Computed values

According to HISS + one-dimensional multiphonon theory with HSE06 coupling, a Bi–N defect pair (Bi_{Si}–N_{i}) in c-elemental silicon (N↑ − N↓ equivalent to 1 μB at q = +1 and 0 μB at q = 0) (remark: from an extrapolated curve; such values missed their lab check badly, and real capture can be far faster) has a hole trapping cross-section at room temperature, direct multiphonon mechanism, trap charge 0 before capture of 7.9e-15 cm².